At the N12 level, orthorhombic KVHFCl2 (Pmmm) (remark: doubtful: it includes the strain energy of another functional's geometry) shows an E_mix (ref. KVF2Cl2 and KVH2Cl2, both P4/mmm) of -11.42 meV atom⁻¹.